Mg4CuSe5 (Immm) | HSE06 | density of states within about 0.2 eV of the Fermi energy 0.147 states/eV per atom
Kr (Fm-3m), at 8 GPa | HSE06+D3 | lattice parameter a 4.879 Å | density 4.792 g/cm³ | average nearest-neighbor distance 3.450 Å | closest interatomic contact involving krypton 3.450 Å [experiment: Kr (solid, Fm-3m) at ambient pressure: density 2.79 g/cm³]